First-principles data

With optB88-vdW//rev-vdW-DF2, we obtain for the Ru(CO)5 adsorbate on the Al termination of RuAl(100) with an existing C2H5 adlayer (5.0 C2H5 nm⁻²) (1.61 nm² of surface per periodic cell) (remark: the same calculation in rev-vdW-DF2 missed its lab check on clean surfaces) an adsorption energy (negative if bound) of -0.75 eV and a change in adsorption energy from the clean surface (positive if weaker) of 1.40 eV.

Calculations on the reaction HCHO* → CH2* + O* on Ru(0001) precovered with 1.9 (Cp) per nm² (1.59 nm² cell) with RPBE//rev-vdW-DF2 (remark: the clean surface's cell may differ in width) yield an energy of the transition state less that on the clean surface, both relative to the gas of 0.14 eV.

With HSE06, we obtain for La on Hf's site next to Sc on Hf's site in HfZrO4 (Pc) (polar orthorhombic phase, Hf and Zr in alternate (001) planes, charge -1, spin 1/2, about C1 symmetry, nucleus: O with 1 O at 2.08 Å, 2 Zr at 2.17 to 2.29 Å, 1 Hf at 2.20 Å and 1 Sc at 2.31 Å, 2.08 Å from the atom with the most spin) (remark: this charge is never the stable one) an isotropic ¹⁷O hyperfine coupling a of -82.2 MHz, an axial ¹⁷O hyperfine coupling b (A∥ = a + 2b) of -65.4 MHz, a quadrupole coupling eQVzz/h of ¹⁷O of -6.45 MHz, a field-gradient asymmetry η of 0.26, a net spin on the atom (in its Voronoi cell) of 0.402 electrons and a net s spin on the atom (in its PAW sphere) of 0.013 electrons.

Calculations on a Ga atom (neighbours O at 1.80, 1.86 and 1.87 Å; nearest metal Zn at 2.62 Å; 2.28 Å from the defect) with the most spin in its sphere at an O vacancy holding one H (charge 0; as H on metal; the missing O was bonded to 2 Ga and 2 Zn; nearest metals Zn at 2.0 Å, Zn at 2.1 Å, Ga at 2.1 Å, Ga at 2.3 Å and Zn at 3.1 Å) in non-crystalline In–Ga–Zn oxide with [In]:[Ga]:[Zn] = 1:3:6 with r2SCAN (remark: not checked against measurements; a learned potential made the glass; this method's Ga and In couplings were 30 to 70% too small in two measured radicals; the isotropic part lacks core polarization; this form is never the stable one in HSE06) yield an isotropic ⁶⁹Ga hyperfine coupling of 1317 MHz, a principal ⁶⁹Ga hyperfine value (smallest in size) of 1247 MHz, a principal ⁶⁹Ga hyperfine value (middle in size) of 1251 MHz and a principal ⁶⁹Ga hyperfine value (largest in size) of 1452 MHz.